Simulation summary

| Formula | Case | Method | Remark | Result |
|---|---|---|---|---|
| aqueous-phase scission of the silicon–germanium bond in Si(GeH3)(OH)2-GeH3 (a molecular model for SiGe) by the H2F3⁻ ion | 3 added explicit waters, c(etchant) = 1 mol/L, along the associative path | PBE0-D3(BJ)/SMD//B3LYP-D4 | this method missed its lab check; the change with temperature is unreliable; ωB97M-V's barriers for Ge and SiGe are far above those from measured etch rates | log10 k (Eyring, per bond, k in s⁻¹, 80 °C, 1 M etchant) 3.6 |
| Ga–N bond oxidation in Ga(OH)2(H2O)-NH2 (GaN cluster model) by aqueous H2O2 | 3 additional explicit water molecules, 1 M etchant, stepwise oxidation | r²SCAN-D4/SMD//B3LYP-D4 | this method missed its lab check; the change with temperature is unreliable; the metal has fewer neighbors than in many solids, so may react far more easily than its film; the metal may hold too few waters; ωB97M-V's barriers on metals are below measured ones | log10 k (Eyring, per bond, k in s⁻¹, 80 °C, 1 M etchant) -4.5 |
| Ge-N bond breaking at the oxidized surface of germanium nitride (modeled by the cluster Ge(OH)3-NHGe(OH)3) by an aqueous F⁻ etchant | 3 added explicit waters, c(etchant) = 1 mol/L, along the associative path | ωB97M-V/C-PCM//B3LYP-D4 | this method missed its lab check; the change with temperature is unreliable | log10 k (Eyring, per bond, k in s⁻¹, 80 °C, 1 M etchant) 5.4 |
| the aqueous cleavage of the Si-O bond of SiF3-OSi(OH)3 (a cluster model of SiO2) by HF | 3 further explicit waters, etchant at 1 mol/L, associative path | LC-ωPBE-D3(BJ)/SMD//B3LYP-D4 | this method missed its lab check; the change with temperature is unreliable | log10 k (Eyring, per bond, k in s⁻¹, 80 °C, 1 M etchant) 7.3 |
| aqueous silicon oxynitride etch step in which water breaks the Si-N bond of the model cluster Si(OSiH3)2(NH2)-NHSiH3 with the help of H3PO4 | 3 added explicit waters, c(etchant) = 1 mol/L, along the associative path | LC-ωPBE-D3(BJ)/SMD//B3LYP-D4 | this method missed its lab check; the change with temperature is unreliable; probably overstates the barrier, as another protonated group would leave first; ωB97M-V's Si-N barriers are far below those from measured etch rates | log10 k (Eyring, per bond, k in s⁻¹, 80 °C, 1 M etchant) 7.1; log10 k (Eyring, per bond, k in s⁻¹, 160 °C, 1 M etchant) 7.7 |
| combined attack of HF and H3O⁺ on B(OH)F–OSi(OH)3 with B–O bond rupture in water (molecular model of borosilicate glass) | 3 extra explicit H2O, [preassociated etchant] = 1 M, associative mechanism | r²SCAN-D4/SMD//B3LYP-D4 | this method missed its lab check; the change with temperature is unreliable; rough, as its top isn't a saddle | per-bond log10 TST rate (rate in s⁻¹) for 1 M preassociated etchant at T = 80 °C 6.1 |
| the aqueous cleavage of the Si-Si bond of SiH2(OH)-SiH(SiH3)2 (a cluster model of silicon) by water | 3 further explicit waters, in pure water, direct path with no adduct | PBE0-D3(BJ)/SMD//B3LYP-D4 | this method missed its lab check; the change with temperature is unreliable | log₁₀(k_TST/s⁻¹) per bond (pure H₂O, 80 °C) -0.2; log₁₀(k_TST/s⁻¹) per bond (pure H₂O, 160 °C) 0.6 |
| the aqueous cleavage of the Si-O bond of Si(OH)3-OTi(OH)3 (a cluster model of a silicate of Ti) by H3PO4 | 3 further explicit waters, etchant at 1 mol/L, associative path | ωB97M-V/C-PCM//B3LYP-D4 | this method missed its lab check; the change with temperature is unreliable; a lower path may exist; the metal has fewer neighbors than in many solids, so may react far more easily than its film; the metal may hold too few waters; forms with a further bridge, which can be much lower, were left out | log10 k (Eyring, per bond, k in s⁻¹, 80 °C, 1 M etchant) -0.7; log10 k (Eyring, per bond, k in s⁻¹, 160 °C, 1 M etchant) -0.4 |
| reaction GeH(SiH3)F-H + F⁻ (Ge-H cleavage, aqueous, SiGe cluster model) | 3 added explicit waters, c(etchant) = 1 mol/L, along the associative path | DLPNO-CCSD(T)/CBS//B3LYP-D4 plus ωB97M-V/SMD solvation | this method missed its lab check; the change with temperature is unreliable; ωB97M-V's barriers for Ge and SiGe are far above those from measured etch rates | log10 k (Eyring, per bond, k in s⁻¹, 80 °C, 1 M etchant) -13.0 |
| Si–Si bond rupture in aqueous medium with HF as the etching species (silicon represented by the cluster Si(SiH3)F2–SiH3) | 1 further explicit water, etchant at 1 mol/L, direct path with no adduct | LC-ωPBE-D3(BJ)/SMD//B3LYP-D4 | this method missed its lab check; the change with temperature is unreliable | log10 k (Eyring, per bond, k in s⁻¹, 80 °C, 1 M etchant) -7.4 |
| Ge–H bond oxidation in GeH(GeH3)2-H (germanium cluster model) by aqueous H2O2 | no further explicit waters, etchant at 1 mol/L, one-step oxidation | LC-ωPBE-D3(BJ)/SMD//B3LYP-D4 | this method missed its lab check; the change with temperature is unreliable; a closed shell was kept, though an open one is lower; B3LYP-D4 and ωB97M-V disagree, so the saddle may be misplaced; ωB97M-V's barriers for Ge and SiGe are far above those from measured etch rates | log10 k (Eyring, per bond, k in s⁻¹, 80 °C, 1 M etchant) -15.7 |
| H3PO4-assisted hydrolysis of the Si–F bond in Si(OSiH3)3–F (a cluster model of fluorinated SiO2) in aqueous solution | 3 added explicit waters, c(etchant) = 1 mol/L, along the associative path | LC-ωPBE-D3(BJ)/SMD//B3LYP-D4 | this method missed its lab check; the change with temperature is unreliable | log10 k (Eyring, per bond, k in s⁻¹, 80 °C, 1 M etchant) 1.0; log10 k (Eyring, per bond, k in s⁻¹, 160 °C, 1 M etchant) 1.1 |
| the aqueous cleavage of the Si-N bond of Si(OH)3-N(SiH3)2 (a cluster model of silicon nitride) by water (helped by NH4⁺) | 3 further explicit waters, etchant at 1 mol/L, associative path | r²SCAN-D4/SMD//B3LYP-D4 | this method missed its lab check; the change with temperature is unreliable; ωB97M-V's Si-N barriers are far below those from measured etch rates | log10 k (Eyring, per bond, k in s⁻¹, 80 °C, 1 M etchant) -1.9 |
| aqueous Si–C bond cleavage by H2O, assisted by NH3, in the low-k organosilicate model cluster Si(OH)3-CH3 | 3 added explicit waters, c(etchant) = 1 mol/L, along the associative path | r²SCAN-D4/SMD//B3LYP-D4 | this method missed its lab check; the change with temperature is unreliable | log10 k (Eyring, per bond, k in s⁻¹, 80 °C, 1 M etchant) -11.3 |
| aqueous scission of the silicon–oxygen bond in SiF3-OSiH3 (a molecular model for SiO2) by HF in the presence of H3O⁺ | 3 extra explicit H2O, [preassociated etchant] = 1 M, associative mechanism | PBE0-D3(BJ)/SMD//B3LYP-D4 | this method missed its lab check; the change with temperature is unreliable | per-bond log10 TST rate (rate in s⁻¹) for 1 M preassociated etchant at T = 80 °C 3.4 |
| the aqueous cleavage of the Si-H bond of Si(OH)3-H by water | 3 further explicit waters, in pure water, associative path | PBE0-D3(BJ)/SMD//B3LYP-D4 | this method missed its lab check; the change with temperature is unreliable | log₁₀(k_TST/s⁻¹) per bond (pure H₂O, 80 °C) -2.5; log₁₀(k_TST/s⁻¹) per bond (pure H₂O, 160 °C) -1.3 |
| Si–Si bond rupture in aqueous medium with H3PO4 as the etching species (silicon represented by the cluster Si(SiH3)F2–SiH3) | 3 added explicit waters, c(etchant) = 1 mol/L, along the associative path | LC-ωPBE-D3(BJ)/SMD//B3LYP-D4 | this method missed its lab check; the change with temperature is unreliable | log10 k (Eyring, per bond, k in s⁻¹, 80 °C, 1 M etchant) -4.1; log10 k (Eyring, per bond, k in s⁻¹, 160 °C, 1 M etchant) -2.8 |
| the aqueous cleavage of the Si-Ge bond of SiH(GeH3)2-GeH3 (a cluster model of SiGe) by HF | 3 further explicit waters, etchant at 1 mol/L, associative path | PBE0-D3(BJ)/SMD//B3LYP-D4 | this method missed its lab check; the change with temperature is unreliable; ωB97M-V's barriers for Ge and SiGe are far above those from measured etch rates | log10 k (Eyring, per bond, k in s⁻¹, 80 °C, 1 M etchant) -4.9 |
| Si-H cleavage by H2O(l) in SiH(SiH3)2-H (cluster model for Si) | in neat water with 4 additional explicit waters, associative route | PBE0-D3(BJ)/SMD//B3LYP-D4 | this method missed its lab check; the change with temperature is unreliable | log₁₀(k_TST/s⁻¹) per bond (pure H₂O, 80 °C) -5.2; log₁₀(k_TST/s⁻¹) per bond (pure H₂O, 160 °C) -3.6 |
| the aqueous cleavage of the Si-O bond of Si(OH)F2-OSiH3 (a cluster model of SiO2) by HF2⁻ | 4 further explicit waters, etchant at 1 mol/L, associative path | ωB97M-V/C-PCM//B3LYP-D4 | this method missed its lab check; the change with temperature is unreliable | log10 k (Eyring, per bond, k in s⁻¹, 80 °C, 1 M etchant) 6.7 |
| Si–O bond-breaking reaction of water with Si(OSiH3)2(OH)-OSiH3 (a cluster mimicking SiO2) promoted by H2PO4⁻(aq) | 3 added explicit waters, c(etchant) = 1 mol/L, along the associative path | r²SCAN-D4/SMD//B3LYP-D4 | this method missed its lab check; the change with temperature is unreliable | log10 k (Eyring, per bond, k in s⁻¹, 80 °C, 1 M etchant) 2.5; log10 k (Eyring, per bond, k in s⁻¹, 160 °C, 1 M etchant) 2.4 |
| aqueous Si-O scission with F⁻ as the etching species (SiF3-OSiF3 cluster for SiO2) | 3 added explicit waters, c(etchant) = 1 mol/L, along the associative path | ωB97M-V/C-PCM//B3LYP-D4 | this method missed its lab check; the change with temperature is unreliable | log10 k (Eyring, per bond, k in s⁻¹, 80 °C, 1 M etchant) 5.8 |
| aqueous oxidation of the Si-As bond of Si(OH)3-AsH2 (a cluster model of arsenic-doped silicon) by HO2⁻ | 3 additional explicit water molecules, 1 M etchant, stepwise oxidation | PBE0-D3(BJ)/SMD//B3LYP-D4 | this method missed its lab check; the change with temperature is unreliable | log10 k (Eyring, per bond, k in s⁻¹, 80 °C, 1 M etchant) 6.4 |
| aqueous acid attack by H3O⁺ on cluster-modeled InN (In(OH)2(H2O)-NHIn(OH)2(H2O)) with hydrolytic In-N bond rupture | 3 more waters included explicitly, 1 mol dm⁻³ etchant, proceeds by hydrolysis | PBE0-D3(BJ)/SMD//B3LYP-D4 | this method missed its lab check; the change with temperature is unreliable; the metal has fewer neighbors than in many solids, so may react far more easily than its film; the metal may hold too few waters; ωB97M-V's barriers on metals are below measured ones; forms with a further bridge, which can be much lower, were left out | log10 k (Eyring, per bond, k in s⁻¹, 80 °C, 1 M etchant) 2.1; log10 k (Eyring, per bond, k in s⁻¹, 160 °C, 1 M etchant) 4.0 |